Calculated properties

Crystal; Case; Theory; Remark; Result
clean (100) surface of TiN; SiH3(NSi2H6) adsorbed, 1.16 nm² cell; r²SCAN+rVV10; -; "Δμ per cell on adsorption (positive for positive end outward) -0.19 e Å; work function change upon adsorption 0.26 eV; zero-point energy correction to the adsorption energy 0.07 eV; ΔS_ads^harm at 250 °C, 1 bar -240 J/(mol K)"
amorphous Ta2O5 with 4.7 OH per nm²; "H2 adsorbed on a full inhibitor layer of acetylacetone (enol) (bound by Hacac + OH* → C5H7O2* + H2O; 3.1 per nm²), 1.27 nm² cell"; r²SCAN+rVV10; "one patch of a glass that a learned potential made; the slab has a lower form"; "Δμ per cell on adsorption (positive for positive end outward) 0.00 e Å; zero-point energy correction to the adsorption energy 0.05 eV; ΔS_ads^harm at 250 °C, 1 bar -68 J/(mol K)"
bare Cu(111); butyltrihydroxysilane adsorbed, 0.88 nm² cell; r²SCAN+rVV10; crowded by its periodic images; "Δμ per cell on adsorption (positive for positive end outward) 0.38 e Å; work function change upon adsorption -0.77 eV; zero-point energy correction to the adsorption energy -0.03 eV; ΔS_ads^harm at 250 °C, 1 bar -192 J/(mol K)"
methylated amorphous SiO2 as a model for SiOCH, with 2.8 Si–CH3 nm⁻² and 1.4 OH nm⁻²; "NH3 adsorbed on a full inhibitor layer of acetic acid (bound by AcOH + OH* → C2H3O2* + H2O; 0.7 per nm²), 1.45 nm² cell"; r²SCAN+rVV10; "one patch of a glass that a learned potential made; the slab may have a lower form"; "Δμ per cell on adsorption (positive for positive end outward) 0.19 e Å; zero-point energy correction to the adsorption energy 0.15 eV; ΔS_ads^harm at 250 °C, 1 bar -159 J/(mol K)"